Relaxed structures from a DFT study of the ligand transfer F* + AlCl(CH3)2 → Cl* + AlF(CH3)2, which hands Cl to the added Zn atom (originally bonded to 5 F) on ZnF2(110) with one added ZnF2 unit

They can include metastable forms and reference structures, such as a clean host or a free molecule. Learned potentials proposed many of the starting structures, and made any amorphous part.

A slab (AlC2ClF98H6Zn49), relaxed in r2SCAN+rVV10 with the first 40 atoms held:
157
Lattice="13.2354 0 0 6.6177 12.4841 0 0 0 27.5" pbc="T T F"
F 0.038 0 6
F 6.654 0 6
F 6.655 3.121 6
F 13.273 3.121 6
F 6.655 6.242 6
F 13.272 6.242 6
F 6.656 9.364 6
F 13.272 9.363 6
F 4.474 1.561 6.997
F 11.092 1.561 6.997
F 4.474 4.682 6.997
F 11.091 4.682 6.997
F 4.474 7.803 6.997
F 11.091 7.803 6.997
F 11.091 10.924 6.997
F 17.709 10.924 6.997
Zn 6.56 1.561 7.133
Zn 13.178 1.561 7.133
Zn 6.56 4.682 7.133
Zn 13.178 4.682 7.133
Zn 6.56 7.803 7.133
Zn 13.178 7.803 7.133
Zn 6.56 10.924 7.133
Zn 13.178 10.924 7.133
F 2.024 1.561 7.246
F 8.642 1.561 7.245
F 8.642 4.682 7.246
F 15.259 4.682 7.246
F 8.642 7.803 7.246
F 15.259 7.803 7.245
F 8.642 10.924 7.246
F 15.259 10.924 7.246
Zn 3.267 0 7.311
Zn 9.885 0 7.311
Zn 3.267 3.121 7.311
Zn 9.884 3.121 7.311
Zn 9.884 6.242 7.311
Zn 16.502 6.242 7.311
Zn 9.884 9.363 7.311
Zn 16.502 9.363 7.311
F 13.077 0.011 8.548
F 13.077 9.356 8.546
F 6.456 0.003 8.552
F 6.462 3.124 8.558
F 13.084 3.124 8.557
F 6.463 6.241 8.561
F 13.079 6.234 8.552
F 6.463 9.362 8.558
F 3.385 0.004 9.265
F 10.042 0.026 9.259
F 3.375 3.119 9.268
F 10.033 3.152 9.282
F 3.379 6.239 9.268
F 10.025 6.222 9.292
F 10.024 9.336 9.267
F 16.633 9.355 9.261
F 7.934 1.566 10.44
F 14.556 7.801 10.435
F 7.937 10.918 10.41
F 14.559 10.937 10.396
F 1.314 1.566 10.466
Zn 13.229 3.116 10.544
F 7.939 4.683 10.482
F 14.545 4.676 10.482
Zn 13.227 6.252 10.529
F 7.939 7.794 10.462
Zn 13.235 9.38 10.529
Zn 9.924 10.918 10.542
Zn 16.544 10.922 10.531
Zn 6.614 12.468 10.528
Zn 6.617 0.007 10.553
Zn 3.307 1.558 10.566
Zn 9.926 1.586 10.57
Zn 6.616 3.124 10.556
Zn 3.306 4.679 10.557
Zn 6.615 6.24 10.562
Zn 9.928 7.782 10.609
Zn 16.543 7.8 10.566
Zn 6.622 9.354 10.562
F 11.91 10.934 10.647
F 5.286 1.561 10.656
F 11.933 1.563 10.703
F 5.284 4.681 10.65
Zn 9.927 4.689 10.666
F 11.939 4.676 10.727
F 5.287 7.804 10.66
F 11.928 7.808 10.681
F 18.53 10.916 10.653
F 9.828 9.394 11.842
F 16.452 12.466 11.814
F 3.209 0.003 11.861
F 3.213 3.125 11.867
F 9.846 3.091 11.896
F 16.45 6.231 11.865
F 9.878 6.261 11.936
F 16.445 9.364 11.85
F 13.436 6.288 12.55
F 13.431 9.431 12.51
F 6.806 12.421 12.523
F 6.734 0 12.552
F 6.673 3.112 12.551
F 13.447 3.09 12.612
F 6.683 6.247 12.557
F 6.746 9.369 12.562
F 11.306 4.597 13.718
Zn 3.347 0.006 13.817
F 11.262 1.526 13.771
Zn 13.296 1.488 13.843
Zn 3.343 3.126 13.816
Zn 13.279 4.72 13.835
Zn 3.359 6.242 13.816
F 11.271 7.881 13.765
Zn 9.976 9.382 13.804
Zn 16.581 9.357 13.806
Zn 16.601 12.463 13.757
F 4.564 1.563 13.926
Zn 9.965 3.1 13.922
F 8.735 4.66 13.93
F 4.581 7.811 13.907
Zn 13.297 7.883 13.862
F 11.215 10.939 13.898
F 17.841 10.918 13.864
F 8.751 1.495 14
Zn 6.674 1.572 13.974
F 4.55 4.679 13.959
Zn 6.691 4.686 13.979
Zn 9.991 6.249 13.967
Zn 6.691 7.803 13.997
F 8.746 7.872 14.036
Zn 6.678 10.899 14.007
Zn 13.296 10.96 14.005
F 2.099 1.589 14.128
F 15.302 4.678 14.124
F 15.357 7.775 14.101
F 15.388 10.913 14.11
F 8.753 10.953 14.135
F 6.595 0.03 15.129
F 13.179 0.034 15.093
F 6.621 3.126 15.113
F 6.593 6.238 15.117
F 13.156 6.271 15.112
F 6.563 9.359 15.142
F 13.255 9.363 15.079
F 13.135 3.125 15.224
F 10.395 6.132 15.835
H 10.014 3.721 15.868
H 10.101 1.896 15.996
C 10.397 2.852 16.439
Al 12.318 3.041 16.848
Zn 12.003 6.55 16.785
H 9.778 2.922 17.341
F 12.529 4.709 17.291
H 13.353 0.825 17.572
C 13.342 1.844 17.967
H 14.383 2.171 18.055
Cl 12.312 8.184 18.066
H 12.944 1.794 18.984
